Computed values

With r2SCAN meta-GGA, we obtain for the (001) surface of KCaP (space group P4/nmm) an ionization energy of 2.47 eV.